{"compound": "AlHI2 on Al/Ni-terminated NiAl(110)", "method": "detailed balance with unit sticking on rev-vdW-DF2", "remark": "this method missed its lab check on binding energies", "log10 of the rate constant for desorption in s⁻¹ at 200 °C": -5.1, "log10 of the rate constant for desorption in s⁻¹ at 300 °C": -1.3, "log10 of the rate constant for desorption in s⁻¹ at 400 °C": 1.4}
{"compound": "gaseous SBr⁺", "system": "triplet, cation of: sulfur monobromide", "method": "ωB97X-D3(BJ)", "zero-point vibrational energy (ZPVE) [eV]": 0.036, "harmonic vibrational frequency [1/cm]": 585}
{"compound": "interstitial O in amorphous Ga-Zn oxide (Ga:Zn = 1:5)", "system": "at a site where it rests at charge 0 as a peroxide ion, with O bonded to Zn at 2.01 Å, Zn at 2.05 Å, Zn at 2.08 Å, and O bonded to Zn at 2.00 Å, Zn at 2.14 Å, Fermi level at the conduction band minimum, against ½O2", "method": "DD-PBE0", "remark": "a learned potential made the glass; not checked against measurements, and a related check on crystals missed; one site in one model", "ΔEf (charge 0) [eV]": 0.66}
{"compound": "gas-phase dissociation AcOMe → CH3C(O)OCH2 + H", "system": "parent molecule: methyl acetate", "method": "B2GP-PLYP-D3(BJ)//ωB97X-D3(BJ)", "remark": "not checked against measurements; a structure keeps a stray imaginary mode", "energy required to break the bond at T = 0 K [eV]": 4.11}
{"compound": "a-InGaZnO4 (cooling rate 270 K/ps)", "system": "O atom (of a hydroxyl; neighbours Zn at 2.00 Å (which has 4 O), In at 2.16 Å (5 O), In at 2.60 Å (6 O); H at 0.977 Å; 0.98 Å from the defect) at interstitial H (charge +1; as a hydroxyl; nearest metals Zn at 2.3 Å, In at 2.5 Å, Zn at 2.8 Å, In at 2.9 Å and Zn at 3.1 Å), 1 eV broadening, energy scale calibrated to ZnO's measured peak", "method": "LAK with a full core hole on r2SCAN geometries", "remark": "such values missed their lab check; a learned potential made the glass", "leading-edge position of the O K-edge XAS at σ_abs = 0.25 Mb [eV]": 533.43, "center of mass of the O K-edge XAS spectrum between 528 and 548 eV [eV]": 539.14, "O K-edge NEXAFS peak position (1st of 2) [eV]": 535.7, "energy position of oxygen K-edge XANES peak 2 of 2 [eV]": 539.4}
{"compound": "cubic RuAl (ruthenium aluminide)", "space_group": "Pm-3m", "system": "freestanding 1.9-nm-thick (110)-oriented thin film, 9 atomic layers, with 7.9 F atoms/nm² adsorbed in an ordered layer on the top face, 300 K, current along [001]", "method": "r2SCAN meta-GGA", "remark": "not checked against measurements", "ballistic conductance per unit width G/W [G₀/nm]": 27.8, "ballistic conductance per unit area [×10¹⁵ S/m²]": 1.13, "ballistic conductance per area normalized to the bulk value": 0.894, "conductivity normalised by its bulk value at the same constant τ": 0.697}
{"compound": "R-type MoSe2/WSe2 heterobilayer (MoSe2 on top) with AbA CaC stacking", "system": "sites lettered from the bottom, anions in capitals, strained to a common lattice", "method": "optB86b-vdW", "remark": "not checked against measurements; sensitive to the choice of valence shells", "ΔE_tot w.r.t. AbA BcB stacking [meV per unit cell]": 1.10, "vdW gap d_vdW (atomic plane to atomic plane) [angstrom]": 3.186}
{"compound": "a 2-atom Mn cluster on TiN(111), with a full layer of NH in the places of the next N", "system": "lowest form found, unreacted with the surface", "method": "r2SCAN+rVV10", "remark": "this method missed its lab check; an idealized termination", "cluster binding energy per atom vs. separated adatoms on the surface (positive = bound) [eV]": 0.08, "binding energy of one atom to the rest of the adsorbed cluster, relative to an isolated adatom (positive if bound) [eV]": 0.17, "cohesive energy per atom of the adsorbed cluster, including its bonding to the surface, vs. free atoms (positive = bound) [eV]": 2.37}
{"compound": "reaction Ru(EtCp)2* → Ru(cyclo[C(CHCH3)CHCHCHCH])(EtCp)* + H* on Ru(0001) precovered with 5.0 H per nm²", "system": "1.59 nm² cell", "method": "harmonic transition-state theory on rev-vdW-DF2", "remark": "this method missed its lab check on clean surfaces' barriers; the search may have missed a lower arrangement of the layer; may be too fast, as any rise to the separated fragments isn't counted", "log₁₀ of the forward rate constant kf (s⁻¹) at 200 °C": 8.9, "log₁₀ of the forward rate constant kf (s⁻¹) at 300 °C": 9.6, "log₁₀ of the forward rate constant kf (s⁻¹) at 400 °C": 10.2}
{"compound": "gaseous GaCl", "system": "name: gallium monochloride", "method": "binary-encounter-Bethe (BEB) theory on Hartree-Fock orbitals with an ωB97M-V threshold", "remark": "not checked against measurements", "total ionization cross section at an incident electron energy of 10 eV [Å²]": 0.00143, "total ionization cross section at an incident electron energy of 12 eV [Å²]": 0.337, "total ionization cross section at an incident electron energy of 15 eV [Å²]": 1.41, "total ionization cross section at an incident electron energy of 20 eV [Å²]": 3.10, "total ionization cross section at an incident electron energy of 30 eV [Å²]": 4.99, "total ionization cross section at an incident electron energy of 50 eV [Å²]": 6.34}
{"compound": "HfO2", "space_group": "Pca21", "system": "Mg on Hf's site next to a vacancy of O, in its lowest form at each charge", "method": "r2SCAN meta-GGA", "remark": "not checked against measurements", "relaxation volume of the defect with charge -2, electron chemical potential at the VBM [Å³]": -0.9, "defect relaxation volume in charge state -2 at EF = E_CBM [Å³]": -4.4, "∂E^f/∂ε_biax, (001) plane, tensile ε > 0, q = -2, EF = VBM [meV/%]": 13, "formation energy strain slope, uniaxial tension ∥ [100], q = -2, EF − E_VBM = 0 [meV/%]": 40}
{"compound": "intermediate of the gas-phase protolysis Ru(dmpd)2 + HCl → Ru(dmpd)Cl + Hdmpd", "system": "singlet, whose only reacting bonds are the old Ru-C and the new H-C; Hdmpd: 2,4-dimethyl-1,3-pentadiene, dmpd: 2,4-dimethylpentadienyl", "method": "ωB97X-D3(BJ)", "S_rel (298 K, 1 bar, separated reactants as zero) [J/(mol K)]": -136.7, "d(Ru–H) of the additional bond between the reactants [angstrom]": 1.91, "Ru-H Mayer bond order (extra bond between the reactants)": 0.21, "Hirshfeld partial charge summed over the first reactant's atoms [e]": 0.56}
{"compound": "ZnO:In (P63mc, [In] = 2.6×10²¹ cm⁻³, 6.25% of Zn sites)", "system": "periodic array of neutral dopants, at the undoped r2SCAN lattice", "method": "r2SCAN meta-GGA", "remark": "not checked against measurements", "change in the Fermi level's height above the CBM on including SOC (rigid bands of the undoped host filled with as many electrons) [eV]": 0.000}
{"compound": "reaction CoO(iPr-amd)* → Co(iPr-amd)* + O* on Co(0001)", "system": "iPr-amd: N,N'-diisopropylacetamidinate", "method": "harmonic transition-state theory on r2SCAN+rVV10//rev-vdW-DF2", "remark": "the same calculation in rev-vdW-DF2 missed its lab check on barriers; the saddle has no imaginary mode on a rigid slab; its magnetic state may differ from rev-vdW-DF2's; the barrier may be far too high, as the path may not begin at the reactant's lowest pose", "log₁₀ of the forward rate constant kf (s⁻¹) at 200 °C": 0.1, "log₁₀ of the forward rate constant kf (s⁻¹) at 300 °C": 2.3, "log₁₀ of the forward rate constant kf (s⁻¹) at 400 °C": 3.8, "log10 of the backward rate constant in site⁻¹ s⁻¹ at 300 °C and unit coverages": 6.8}
{"compound": "a-InGaZnO (In:Ga:Zn = 1:2:1)", "system": "O atom (bonded to 2 Ga and 1 Zn; 3.64 Å from the defect) at interstitial H (charge +1; as a hydroxyl; nearest metals Ga at 2.4 Å, Ga at 2.4 Å, Zn at 2.4 Å, Ga at 2.7 Å and Zn at 2.8 Å)", "method": "r2SCAN meta-GGA", "remark": "not checked against measurements; a learned potential made the glass; without the cell's charged background, about 0.2 eV higher per unit of positive charge; with the core hole its sign may differ", "O 1s XPS binding energy shift (initial-state approximation) referenced to the mean of all O sites in the defect-free film [eV]": 0.30, "initial-state ΔBE(O 1s) vs. the same atom without the defect [eV]": 0.05}
{"compound": "product complex of the gas-phase ligand exchange Ir(acac)(CO)2 + AlI3 → IrI(CO)2 + Al(acac)I2", "system": "singlet; acac: acetylacetonate", "method": "ωB97X-D3(BJ)", "separation of the aluminum and oxygen atoms between which the reaction forms a bond [angstrom]": 1.78, "MBO(Al–O) for the bond formed during the reaction": 1.73}
{"compound": "glassy Ga2O3", "system": "O atom (bonded to 3 Ga; 1.99 Å from the defect) at interstitial H (charge +1; as a hydroxyl; nearest metals Ga at 2.5 Å, Ga at 2.7 Å, Ga at 2.8 Å, Ga at 2.8 Å and Ga at 2.8 Å)", "method": "r2SCAN meta-GGA", "remark": "such values missed their lab check; a learned potential made the glass", "nuclear quadrupole coupling constant C_Q of ¹⁷O [MHz]": 4.27, "EFG asymmetry parameter η": 0.61}
{"compound": "bare W(110) versus amorphous Si3N4 with 4.3 NH2 and 4.3 NH per nm²", "system": "initial uptake of Hf(NO3)4 after the inhibitor acetic acid (100 Pa; a full layer wherever it stays), precursor at 10 Pa", "method": "transition-state theory on optB88-vdW//r2SCAN+rVV10 (no better than guessing on published processes)", "remark": "r2SCAN+rVV10 missed its lab check on sticking probabilities; first steps on ideal surfaces, not a film's selectivity; one patch of a glass that a learned potential made; the slab has a lower form; this approach missed its lab check on selectivity; uptake on Si3N4 is rough; uptake on W(110) is rough", "lg of the substrate-to-substrate uptake rate ratio, W(110) divided by Si3N4, T = 150 °C": 12.8, "lg of the substrate-to-substrate uptake rate ratio, W(110) divided by Si3N4, T = 250 °C": 11.7, "lg of the substrate-to-substrate uptake rate ratio, W(110) divided by Si3N4, T = 350 °C": 10.5}
{"compound": "gaseous Fe(CO)4(PEt3)", "method": "ωB97M-V//PBE0-D3(BJ)", "ground-state 2S+1": 1}
{"compound": "gaseous RuCl2Br2", "system": "name: dibromodichlororuthenium", "method": "ωB97M-V without VV10//ωB97X-D3(BJ)", "electric dipole moment [D]": 0.26}
{"compound": "sapphire (aluminum oxide)", "system": "P-on-O substitution (P_O), net spin 0 μB at charge +1 and 1 μB at charge 0", "method": "HSE06 hybrid DFT", "(+1/0) charge transition level above the VBM [eV]": 3.67, "(+1/0) charge transition level below the CBM [eV]": 4.44}
{"compound": "Si(nPr)Cl3 adsorbed on α-cristobalite SiO2(101) with 4.9 single silanols per nm²", "system": "coverage 0.61 per nm², intact", "method": "r2SCAN+rVV10", "E_def,surf [eV]": 0.08, "adsorbate distortion energy [eV]": 0.01, "adsorbate-surface interaction energy E_int at the adsorbed geometry [eV]": -0.71, "change in nonlocal dispersion energy on adsorption [eV]": -0.36}
{"compound": "gas-phase reaction LaCp2(SMe) → LaCp2 + SMe", "method": "PBE0-D3(BJ)", "remark": "not checked against measurements", "bond dissociation enthalpy at 298 K [kJ/mol]": 353.0, "reaction entropy at a temperature of 298 K and a pressure of 1 bar [J/(mol K)]": 143}
{"compound": "In-doped tetragonal (P42/nmc) HfO2 with In on 12.5% of cation sites and compensating vacancies on 3.12% of O sites", "system": "stress-free, one quasi-random Hf28In4O62 cell", "method": "r2SCAN meta-GGA", "remark": "not checked against measurements; the tetragonal cell is distorted, and is tetragonal only on average", "pseudocubic lattice parameter, shortest axis [angstrom]": 5.091, "pseudocubic lattice parameter bpc, with apc ≤ bpc ≤ cpc [angstrom]": 5.095, "long-axis lattice parameter of the pseudocubic cell [angstrom]": 5.148}
{"compound": "a-InGaZnO (In:Ga:Zn = 2:3:1)", "system": "O atom (neighbours Ga at 1.83 Å (which has 4 O), Ga at 1.84 Å (3 O), Zn at 1.96 Å (4 O); 2.39 Å from the defect) at an O vacancy (charge +1; the missing O was bonded to 2 In and 1 Ga; nearest metals Ga at 1.6 Å, In at 2.5 Å, In at 2.6 Å, Zn at 2.9 Å and Ga at 2.9 Å)", "method": "HSE06 on r2SCAN geometries", "remark": "not checked against measurements; a learned potential made the glass; this form is never the stable one in HSE06", "¹⁷O a_iso [MHz]": -90.0, "principal ¹⁷O HFCC (smallest in magnitude) [MHz]": -81.0, "principal ¹⁷O HFCC (middle in magnitude) [MHz]": -81.0, "oxygen-17 principal hyperfine parameter A of largest magnitude [MHz]": -107}
{"compound": "Co substitutionals on Si sites at the (011) TB in C54 TiSi2", "system": "0.88 solute atoms per nm², with a the shortest axis and c the longest", "method": "LDA + Landauer transport", "remark": "the same calculation in r2SCAN missed its lab check on pure metals' clean boundaries; what a magnetic solute adds depends strongly on the functional; the functionals differ on the solute's moment; may not be converged; its magnetic state is unsure", "spin-up RA product [fΩ m²]": 2.30, "spin-down specific resistance [fΩ m²]": 2.30}
{"compound": "SiCl3N(CH3)2(ads) → SiCl2N(CH3)2(ads) + Cl(ads) on Si-terminated TaSi2(10-12)", "method": "harmonic transition-state theory on rev-vdW-DF2", "remark": "this method missed its lab check on barriers", "log₁₀ of the forward rate constant kf (s⁻¹) at 200 °C": 5.6, "log₁₀ of the forward rate constant kf (s⁻¹) at 300 °C": 6.7, "log₁₀ of the forward rate constant kf (s⁻¹) at 400 °C": 7.4, "log10 of the backward rate constant in site⁻¹ s⁻¹ at 300 °C and unit coverages": -4.6, "log10 of the reactive sticking probability at 300 °C": -5.1}
{"compound": "gaseous Zn(NHMe)", "system": "name: (methylamido)zinc", "method": "PBE0-D3(BJ)//ωB97X-D3(BJ)", "remark": "not checked against measurements; a ground state's spin is unsure; the ion is at best metastable", "AIE [eV]": 7.63}
{"compound": "Zn(C2H5)* + RhF6* → Zn(C2H5)F* + RhF5* on Rh(111)", "method": "rev-vdW-DF2", "remark": "the saddle is only one stage's, and another may be higher; DFT didn't follow the whole path", "breaking Rh-F bond distance at the TS [angstrom]": 2.47, "Zn–F distance in the transition state, forming bond [angstrom]": 2.01, "magnitude of the TS imaginary frequency with the slab atoms held fixed [1/cm]": 99, "Q_ads^TS (Bader, net) [e]": -1.07, "ZPE correction to the forward barrier [eV]": -0.04}
{"compound": "La_i in amorphous Si3N4", "system": "charge 0, mean over cells' lowest sites", "method": "r2SCAN meta-GGA", "remark": "not checked against measurements; a learned potential made the glass; the guest binds to a flaw of the glass in some cells; charge or spin leaves the guest in some cells", "insertion energy relative to bulk La [eV]": -1.29, "solution energy relative to a free La atom [eV]": -5.22}
{"compound": "LuPd3", "space_group": "Pm-3m", "system": "r2SCAN structure", "method": "r2SCAN + SOC", "G/A (ballistic) across (001) [×10¹⁵ S/m²]": 0.516, "G/A (ballistic) across (110) [×10¹⁵ S/m²]": 0.554, "G/A (ballistic) across (111) [×10¹⁵ S/m²]": 0.584}
{"compound": "gaseous triphenylbismuth (BiPh3)", "system": "Bi atom (bonded to 3 C), isolated molecule", "method": "HSE06 ΔSCF on r2SCAN+rVV10 geometries", "remark": "its lab check passed, but lacked some of these elements", "core-level Bi 4f7/2 binding-energy shift (relative to Bi bonded to 3 C in gaseous BiMe3) [eV]": -0.20}